Computed values

* Si$_2$Sn (No. 156), neutral Si vacancy (next to 1 Si and 3 Sn), 24-atom simulation cell, Si-rich chemical potentials: MACE-MPA-0 (machine-learned potential) formation enthalpy 1.1 eV
* ZrSeTe (P3m1), neutral Se interstitial, 27-atom cell, from the pure elements: PBE+D3(BJ) formation enthalpy 1.7 eV
* In4AsSb3 (P-4m2), neutral Sb vacancy (site 1 of 2), 32-atom cell, from the pure elements: DFT (PBE) (remark: doubtful) formation enthalpy 1.9 eV
* HfTiCO (R3m), neutral Ti-on-Hf antisite, 28-atom cell, from the pure elements: DFT (PBEsol) formation enthalpy 0.0 eV
* Na$_2$NiO$_4$Ti (No. 10), neutral Ni-on-Na antisite defect (site 2 of 2), 32-site supercell, all Δμ = 0 relative to the elemental phases: DFT (PBE) (remark: doubtful: the cell's symmetry or starting geometry may have kept it from a lower structure) formation enthalpy 3.9 eV
* ordered Zr$_{0.5}$Ti$_{0.5}$N (No. 166), neutral N vacancy, 28-site supercell, all Δμ = 0 relative to the elemental phases: PET-OMat-S (machine-learned potential) formation enthalpy 2.9 eV
* ThCr2Si2-type LaCo2P2 (I4/mmm), neutral P vacancy, 25-atom cell, from the pure elements: MACE-MPA-0 (machine-learned potential) formation enthalpy 3.1 eV
* tantalum(IV) selenide, neutral Se vacancy in a sheet, 36-atom simulation cell, Se-rich chemical potentials: DFT (PBE) formation enthalpy 1.5 eV